LiNbO3-type zinc tin trioxide (R3c, #161)
functional: DFT-HSE06
calculated E$_{g}$^dir: 3.15 eV
calculated SOC-corrected band gap: 3.14 eV
observed: band gap 3.4 eV

AuPt$_{3}$ (R$\bar{3}$m, #166)
functional: DFT-r2SCAN
calculated band gap: 0.00 eV